Simulation summary

wz-ZnO:Li,B with 16.7% Li and 16.7% B as percentages of all cation sites, stress-free, Zn32Li8B8O48 SQS supercell, one configuration by r2SCAN+rVV10 -> mean Born effective charge of O (perpendicular to c) -1.90 e, mean Born effective charge of O (along c) -2.00 e
dissociative attachment process e + CoF(CO) → F + Co(CO)⁻ in the gas phase by ωB97M-V//ωB97X-D3(BJ) (remark: not checked against measurements; spin-contaminated) -> thermochemical threshold energy at 0 K 4.91 eV
magnesium-doped wurtzite ZnO (33.3% of cation sites), fully relaxed, one Zn32Mg16O48 SQS, lowest unconstrained polarization switching pathway found for 48 f.u. by DFT-PBEsol (remark: not checked against measurements; its saddle is one of uniform reversal) -> switching barrier 59.3 meV per formula unit
clean RuAl(110) surface, C atom (in C4H10AlO; bonded to 3 H and C; one of 2 alike) of reacted AlMe2(OiPr) (split into C4H10AlO (on Al and Ru) and CH3 (on Ru)), coverage 1.00 × 10¹⁴ cm⁻² by RPBE ΔSCF on r2SCAN+rVV10 geometries (remark: not checked against measurements; other products may be lower) -> core-level C 1s binding-energy shift (relative to C bonded to 3 H and C in gaseous AlMe2(OiPr), after adding the adsorbate-free surface's work function) -1.00 eV
gaseous SiH2Cl2 by ωB97X-D3(BJ) -> dipole moment 1.23 D
low-density non-crystalline InGaZnO4 (mass density 5.53 g/cm³), O atom (bonded to 1 In, 1 Ga and 1 Zn; 3.97 Å from the defect) at interstitial H (charge -1; as a hydroxyl; nearest metals Ga at 2.3 Å, Zn at 2.6 Å, In at 2.8 Å, In at 2.8 Å and Zn at 2.9 Å) by DFT-r2SCAN (remark: such values missed their lab check; a learned potential made the glass; it may ionize in a larger cell; metals trap two of the electrons, and in HSE06 such forms are almost never as stable as charge +1; includes a lasting rearrangement of the glass) -> quadrupole coupling C_Q of ¹⁷O 3.88 MHz, field-gradient asymmetry η 0.51
an O vacancy with added 2 F near the interface of amorphous SiO2 on amorphous InGaZnO4, 1.3 Å into the amorphous InGaZnO4 from interface 1 by DFT-r2SCAN (remark: one site in one model; a lower structure may be missing; not checked against measurements) -> binding energy (positive if bound) relative to 2 separate atoms of interstitial F 5.1 Å into the amorphous InGaZnO4 (Fermi level at the VBM of amorphous InGaZnO4) 0.06 eV, binding energy (positive if bound) relative to 2 separate atoms of interstitial F 5.1 Å into the amorphous InGaZnO4 (Fermi level at mid-gap of amorphous InGaZnO4) 2.12 eV, binding energy (positive if bound) relative to 2 separate atoms of interstitial F 5.1 Å into the amorphous InGaZnO4 (Fermi level at the CBM of amorphous InGaZnO4) 2.12 eV
hexagonal Zr4Al3 in P6/mmm, zirconium vacancy (VZr) by DFT-r2SCAN (remark: this method missed its lab check on diffusion in compounds; uses lower magnetic states in which it wasn't relaxed) -> migration barrier (along c) 0.32 eV, activation energy of diffusion, formation plus migration (along c, stoichiometric crystal at 300 °C) 2.63 eV
the gas-phase dissociative electron attachment e⁻ + SnMe(OMe) → Sn(OMe) + CH3⁻ by PBE0-D3(BJ)//ωB97X-D3(BJ) (remark: not checked against measurements) -> thermochemical threshold energy at 0 K 2.49 eV
Σ41 (338)[1-10] symmetric tilt grain boundary in bcc W by DFT-r2SCAN -> radius of the largest interstitial hole, to the nearest nucleus 2.21 Å
gas-phase dissociative electron attachment e⁻ + Ru(allyl)I(CO)2 → RuI(CO)2 + allyl⁻ by r2SCAN-D4//ωB97X-D3(BJ) (remark: not checked against measurements) -> thermochemical threshold energy at 0 K 1.99 eV
alpha-quartz SiO2, boron–arsenic defect pair (BSi–AsSi), charge +1, spin 1/2, about C1 symmetry, nucleus: Si with 4 O at 1.59 to 1.70 Å, 1.7 Å from the atom with the most spin by DFT-HSE06 (remark: HSE06, which gave the structure, may spread the hole too far) -> net spin on the atom (in its Voronoi cell) -0.004 electrons, net s spin on the atom (in its PAW sphere) -0.002 electrons, net p spin on the atom (in its PAW sphere) -0.005 electrons